Computed values

O(2×1)/Mo(110) with threefold-hollow adsorption at θ_O = 0.5, Ge atom (in GeH3; bonded to 3 H, and to 3 Mo of the surface) of reacted GeH4 (split into GeH3 (on Mo) and H (on Mo)), coverage 0.89 per nm² by r2SCAN ΔSCF on r2SCAN+rVV10 geometries (remark: not checked against measurements; a 3p hole stands in for the 3d one; other products may be lower) -> Ge 3d5/2 binding energy shift relative to Ge bonded to 4 H in gas-phase GeH$_{4}$, with the work function of the adsorbate-free surface added -2.59 eV, initial-state Ge 3d5/2 CLS vs Ge bonded to 4 H in GeH$_{4}$(g), after adding Φ of the adsorbate-free surface 0.88 eV, core-hole screening part of ΔE$_{B}$(Ge 3d5/2) relative to Ge coordinated by 4 H in GeH$_{4}$(g), with the adsorbate-free work function Φ added -3.47 eV
bare Co(0001) surface, Ge atom (in GeH; bonded to H, and to 3 Co of the surface) of reacted GeH4 (split into GeH (on Co) and 3 × H (on Co)), coverage 1.19 per nm² by r2SCAN ΔSCF on r2SCAN+rVV10 geometries (remark: not checked against measurements; a 3p hole stands in for the 3d one; other products may be lower) -> Ge 3d5/2 binding energy shift relative to Ge bonded to 4 H in gas-phase GeH$_{4}$, with the work function of the adsorbate-free surface added -2.95 eV, initial-state Ge 3d5/2 CLS vs Ge bonded to 4 H in GeH$_{4}$(g), after adding Φ of the adsorbate-free surface 1.13 eV, core-hole screening part of ΔE$_{B}$(Ge 3d5/2) relative to Ge coordinated by 4 H in GeH$_{4}$(g), with the adsorbate-free work function Φ added -4.08 eV
clean NiAl(110), Ge atom (in Cl3Ge; bonded to 3 Cl, and to Ni of the surface) of reacted GeCl4 (split into Cl3Ge (on Al and Ni) and Cl (on Al and Ni)), coverage 1.08 per nm² by PBEsol ΔSCF on r2SCAN+rVV10 geometries (remark: not checked against measurements; a 3p hole stands in for the 3d one; other products may be lower) -> Ge 3d5/2 binding energy shift relative to Ge bonded to 4 Cl in gas-phase GeCl$_{4}$, with the work function of the adsorbate-free surface added -3.96 eV
bare Cu(111), Ge atom (in GeH3; bonded to 3 H, and to 3 Cu of the surface) of reacted GeH4 (split into GeH3 (on Cu) and H (on Cu)), coverage 1.14 per nm² by RPBE ΔSCF on r2SCAN+rVV10 geometries (remark: not checked against measurements; a 3p hole stands in for the 3d one; other products may be lower) -> Ge 3d5/2 binding energy shift relative to Ge bonded to 4 H in gas-phase GeH$_{4}$, with the work function of the adsorbate-free surface added -2.85 eV